Calculated properties

r2SCAN run on Ni4ReY (F-43m, cubic) finished: density of states N(E) averaged over approximately E_F ± 0.2 eV = 0.771 states/eV per atom, spin polarisation in the vicinity of the Fermi level = -67.98 %, largest on-site spin moment = 1.961 μ_B
r2SCAN run on Rh4Co4Hg4Al3Ga (P-43m), at 1.5 GPa (remark: doubtful: the average over energy may be far from the value at the Fermi level itself, and can even change the other way) finished: density of states N(E) averaged over approximately E_F ± 0.4 eV = 0.554 states/eV per atom
HSE06 run on ytterbium(II) iodide (Pnnm, orthorhombic) finished: strong-absorption edge at α = 10 × 10⁴ cm⁻¹ = 5.551 eV, R at 589 nm = 10.40 %, index of refraction at 589 nm = 1.952, imaginary refractive index (589 nm) = 0.000, index of refraction at 193 nm = 2.713, imaginary refractive index (193 nm) = 1.061
MN12-SX run on Al2Cl2SSe (Pm, monoclinic), uniaxial strain ε = -1.2% along [010] finished: strong-absorption edge at α = 10 × 10⁴ cm⁻¹ = 5.611 eV, R at 589 nm = 11.14 %, index of refraction at 589 nm = 2.002, imaginary refractive index (589 nm) = 0.000, index of refraction at 193 nm = 3.025, imaginary refractive index (193 nm) = 0.572
WC run on Co8Nb3Ti (P3m1, trigonal) finished: net magnetization = 0.18 μB per atom
PBEsol run on K3NbO2SSe (Cmc2_1, orthorhombic) finished: formation enthalpy = -1.73 eV/atom
PET-MAD-S 1.6 (machine-learned potential) run on LiO4RbW (P31c, trigonal) finished: frequency of the lowest Γ-point optical mode (negative values denote imaginary frequencies) = -32.84 1/cm
r2SCAN run on Cu2P4Pb3Zn2 (P-3m1, trigonal) finished: crystal density = 7.530 g/cm3, ⟨d_NN⟩ = 2.565 Å, a = 4.011 Å, length of lattice vector c = 15.88 Å, mean Cu-site bond distance (CN = 3) = 2.317 Å
AM05 run on AlCrN2Ti4 (P-6m2, hexagonal) finished: density of states N(E) averaged over approximately E_F ± 0.2 eV = 0.678 states/eV per atom, spin polarisation in the vicinity of the Fermi level = -2.12 %, largest on-site spin moment = 2.246 μ_B
r2SCAN run on SrP (Fm-3m) finished: formation enthalpy = -0.78 eV/atom
r2SCAN run on Mo3N4Ti (P2/m, monoclinic), +4.5% biaxial strain in (001), no Poisson relaxation finished: ⟨d_NN⟩ = 2.207 Å, shortest Ti–X distance (X in the first shell) = 2.192 Å, longest Ti–X distance (X = first-shell neighbor) = 2.207 Å
HSE06+D3(BJ) run on Hf2ZrSe4Te2 (P-3m1) (remark: doubtful: it includes the strain energy of another functional's geometry) finished: formation enthalpy = -1.34 eV/atom
optB88-vdW run on B3CsS5 (P1, triclinic), uniaxial strain ε = +1.5% along [100] finished: effective mass of electrons = 1.20 m_0
PBEsol run on Au7Cu (Cmmm, orthorhombic) (remark: without LO-TO splitting) finished: highest optical phonon frequency at Γ = 195 1/cm
r2SCAN run on IrN2 (P21/c), -1% uniaxial strain along [010] finished: effective mass of electrons = 1.48 m_0
SOGGA11 run on Cl2ILi (P6_3/mmc, hexagonal) finished: calculated min. direct gap = 1.899 eV